tetragonal NaCuC2 (#123) (-1% biaxial strain in the (110) plane) was studied in r²SCAN (remark: doubtful), where its orientationally averaged electronic relative permittivity ε_r,∞ equals 4.659 and its directionally averaged long-wavelength refractive index equals 2.158.